{"formula": "TaNbC2", "sg": "P-6m2", "xc": "GGA-PBEsol", "remark": "doubtful: it includes the strain energy of another functional's geometry", "formation enthalpy [eV per atom]": -0.48}